First-principles data

## Cr7V (I4/mmm, tetragonal), under 4 GPa
LDA results
D(E) averaged from about 0.2 eV below to about 0.2 eV above EF: 0.613 states/eV per atom

## ZrCaN2 (R-3m, rhombohedral), fixed SrZrN2 cell
HSE06 results
calculated VBM–CBM gap: 1.46 eV